HSE06+D3 gives C₁₈H₈O₄ (space group P2₁/c, monoclinic) a mean distance d_avg of the 2 nearest atoms from the O site of 1.368 Å.